crystal, theory, result
"C_i in the a-Co0.50Si0.50 layer of a contact to Si (site 1, coordination shell of 3 Si, sample #1)", HSE06+SOC, segregation energy ΔE_seg vs. bulk -1.15 eV; ΔSBH for electrons -0.100 eV
atomic oxygen on a +9% strained Tc(0001) surface, "BEEF-vdW (VASP, free layers: 2, k points: 12, layers: 4)", O adatom adsorption energy (1/4 ML) -3.89 eV; differential O adsorption energy from 1/4 to 1/2 ML -3.47 eV; E_ads(O) from 1/2 to 1 ML -2.83 eV
copper Σ5(210) boundary with an interstitial carbon impurity at site #1, r2SCAN, segregation energy per point defect -0.8 eV; GB energy 0.11 J m-2; GB expansion e_GB 0.507 Å; specific GB resistivity γ 0.635 fΩ m²
"substitutional carbon impurity at the amorphous-Hf0.50Si0.50-on-Si contact (sample 3, atomic plane 1, Si site 2, first shell of 3 Hf and 3 Si)", "r²SCAN (VASP, unrelaxed, k points: 4, spin orbit: False)", segregation energy ΔE_seg vs. bulk -0.65 eV; ΔSBH for electrons 0.022 eV
"O jump along Si³⁺–(AlH)_O–Ge_Si (Ge replacing Si³⁺) at the SiO2/Si(110) interface (model D, across, no. 13, θ(Si–O–Si) = 137°)", PET-MAD (a learned potential), formation energy referenced to the atom in crystalline Si -2.28 eV; reaction energy ΔE for the diffusion step 1.56 eV
"amorphous Ti0.62(Si,Ge)0.38 contact to Si0.5Ge0.5 with S replacing Ge at film site 6 (neighbors: 7 Ti + 2 Si, sample 4)", "r²SCAN (our DFT code, on VASP's structure)", segregation energy ΔE_seg vs. bulk -2.72 eV; ΔSBH for electrons -0.007 eV
"Si migration along O-Si⁴⁺-O at the Si(001)/SiO2 interface (model A, around site 16, Si-O-Si angles 140° and 162°)", "r²SCAN (CP2K, on a learned potential's structure, basis: DZVP, repeats: 2x2x1)", reaction energy ΔE for the diffusion step 1.40 eV
Ge jump along the O-Si⁴⁺-O unit around site 8 (Si-O-Si bond angles of 127° and 136°) in model D of the Si(110)-SiO2 interface, HSE06, formation energy referenced to the atom in crystalline Si 3.17 eV; reaction energy ΔE for the diffusion step 1.10 eV; E_m 1.99 eV
"S hopping along Si²⁺-O-Si³⁺ at a Si(110)/SiO2 interface, model C (across 28: Si-O-Si 144°)", "r²SCAN (VASP, relaxed, arrangements: 3)", formation energy referenced to the atom in crystalline Si 0.5 eV
"Tl hopping along Si³⁺-Si³⁺-O in amorphous SiO2 with an oxygen vacancy (entry 2: Si-Si 2.32 Å, Si-O-Si 117°) at +0.2% strain", HSE06, formation energy referenced to the atom in crystalline Si 1.93 eV; reaction energy ΔE for the diffusion step -2.52 eV; E_m 0.26 eV
atomic oxygen on a -3% strained Re(0001) surface, the mean of r²SCAN and BEEF-vdW, O adatom adsorption energy (1/4 ML) -3.32 eV; differential O adsorption energy from 1/4 to 1/2 ML -3.21 eV; E_ads(O) from 1/2 to 1 ML -2.83 eV; work function at 1/4 ML relative to the clean surface 0.10 eV; frequency of the oxygen vibration normal to the surface at 1/4 ML coverage 563 cm-1; ΔE_swap of the top two layers with O adsorbed 0.00 eV atom⁻¹
"interfacial O hopping in -1.5%-strained Si(111)/SiO2 (model E, charge state +1, path Si⁰-Si¹⁺-O, entry 21: r(Si-Si) = 2.38 Å, θ(Si-O-Si) = 127°)", "HSE06 (CP2K, on relaxed structures, mesh: 1)", reaction energy ΔE for the diffusion step 5.26 eV
"Ga substituting for Si on the film side of the interface between Si and amorphous Ti0.50Si0.50 (sample 15, site 4, coordinated by 6 Ti and 2 Si)", "HSE06 (our DFT code, unrelaxed, k points: 2)", segregation energy ΔE_seg vs. bulk -0.91 eV; ΔSBH for electrons -0.001 eV
(10-11) GB in Ru with S inserted in interstice 2, "r²SCAN (VASP, on a learned potential's structure, cutoff ev: 450, mesh ang: 32, semicore: True)", segregation energy per point defect -1.28 eV
"O2 on a monolayer of Rh on Ir(111), with oxygen at 1/2 ML", BEEF-vdW (VASP), O2 dissociation barrier 0.28 eV; dissociative chemisorption energy ΔE_diss of O2 -1.52 eV; surface work function φ prior to O2 adsorption 6.59 eV
"In_Si in the film at the a-Ti0.50Si0.50/Si interface (wide sample 4, site 22, coordination: 8 Ti, 2 Si)", HSE06+SOC, segregation energy ΔE_seg vs. bulk -0.65 eV; ΔSBH for electrons -0.009 eV